cubic barium zirconium titanium selenide (Ba2ZrTiSe6) in Fm-3m, No. 225 by PBEsol → bulk modulus B 66 GPa
trigonal Pt-Ag compound PtAg in P-3m1, No. 164, on the lattice of AuAg by r2SCAN → ρ_0λ within the basal plane 7.221 10⁻¹⁶ Ω m², ρ_0λ along c 18.21 10⁻¹⁶ Ω m²
cubic tellurium (Te) in Pm-3m, No. 221 by LDA → density of states N(E) averaged over approximately E_F ± 0.2 eV 0.560 states/eV per atom, mean Fermi velocity ⟨v_F⟩ 15.69 10⁵ m/s, energy per atom referenced to the P3121 structure 16.98 meV per atom
trigonal Zn3Cd3S4Te2 in P3m1, No. 156 by Stillinger-Weber (force field) → bulk modulus B 76 GPa
tetragonal hafnium ditelluride (HfTe2) in I4/mmm, No. 139 by r²SCAN+rVV10 → softest optical mode frequency at q = 0 (negative if unstable) -176.8 1/cm
rhombohedral potassium azide (KN3) in R-3m, No. 166 by r2SCAN → softest optical mode frequency at q = 0 (negative if unstable) 124.7 1/cm
LaZnAl3 in I-4m2 by r2SCAN → phonon-limited basal-plane resistivity at room temperature 25.78 μΩ·cm, 300 K lattice-scattering resistivity along c 32.44 μΩ·cm, λ 0.292, 300 K electron mean free path 10.06 nm
trigonal strontium aluminum tin hydride (SrAlSnH) in P3m1, No. 156 by PBEsol+D3(BJ) → directionally averaged hole effective mass (harmonic mean) 0.915 m_0